{"formula": "Cr2NbWN4", "sg": "P3m1", "case": "(0001) biaxial strain, ε = -0.8%", "xc": "r²SCAN", "average volume per atom [Å3/atom]": 11.1}